Computed values

| crystal | symmetry | case | theory | remark | result |
|---|---|---|---|---|---|
| LaTi2MgC | P4/mmm | - | DFT-PBEsol | - | N(E) within ~0.2 eV of EF 1.255 states/eV per atom; G_Hill 47.48 GPa; E_Hill 121.6 GPa; stiffness matrix element C11 172.2 GPa; stiffness matrix element C12 82.85 GPa; stiffness matrix element C13 30.19 GPa |
| W2Mo2Ru3Pt | Cmm2 | - | DFT-PBEsol | - | B0 316 GPa |
| Na2LiAlI4 | I4/mmm | - | DFT-r2SCAN | without LO-TO splitting | highest-frequency Γ mode without LO–TO splitting 199 cm⁻¹ |
| AlCu | P6/mmm | -1.2% axial strain in the [1-100] direction | AM05 | - | N(E) within ~0.2 eV of EF 0.304 states/eV per atom; energy relative to the unstrained structure 0.832 meV atom⁻¹; uniaxial tensile stress (negative in compression) -1.432 GPa |
| SrCaMgBiSb | Cmc2_1 | - | DFT-r2SCAN | - | mass per unit volume 4.964 g/cc; avg. NN distance rNN 3.058 Å; lattice parameter a 4.758 Å; b 18.33 Å; c-axis lattice parameter 7.407 Å; mean Bi-site bond distance (CN = 6) 3.231 Å |
| Ag2HgGeS4 | I-42m | - | HSE12 | - | conduction-band effective mass 0.17 m₀ |
| Nb | Im-3m | -1.5% axial strain in the [001] direction | DFT-HSE06 | - | N(E) within ~0.2 eV of EF 1.242 states/eV per atom; ⟨vF⟩ 6.731 10⁵ m/s |
| CoPtMn | Imm2 | - | DFT-PBEsol | doubtful | magnetization M 0.29 μB per atom |
| TiPt2Se5Te | Cm | under an applied pressure of 3 GPa | rVV10 | - | softest optical mode frequency at q = 0 (negative if unstable) 46.51 cm⁻¹ |
| La2NiZn | Amm2 | (001) biaxial strain, ε∥ = +3%, ε⊥ = 0 | PET-OMat-S (machine-learned potential) | without LO-TO splitting | highest-frequency Γ mode without LO–TO splitting 153 cm⁻¹ |
| LaYInZn | F-43m | - | PET-OMat-S (machine-learned potential) | - | G_Hill 24.04 GPa; E_Hill 62.31 GPa; stiffness matrix element C11 67.19 GPa; stiffness matrix element C12 42.83 GPa; stiffness matrix element C44 37.79 GPa; Hill-averaged Poisson ratio 0.296 |
| V3Re | P4/mmm | - | DFT-HSE06 | - | N(E) within ~0.2 eV of EF 0.698 states/eV per atom; ⟨vF⟩ 5.636 10⁵ m/s |
| AgGeBi | P3m1 | same cell size and shape as AuGeBi | DFT (LDA) | - | N(E) within ~0.2 eV of EF 0.454 states/eV per atom; ⟨vF⟩ 9.636 10⁵ m/s |
| Mn2CoSn | F-43m | (111) biaxial strain, ε = -2% | DFT-PBEsol | doubtful | average volume per atom 12.6 Å^3/atom |
| ScAl4Sb5 | I-4 | - | SevenNet-l3i5 (machine-learned potential) | - | average volume per atom 31.4 Å^3/atom |
| HfTaV2C4 | Cmmm | - | DFT-HSE06 | - | calculated E_gap 0.00 eV |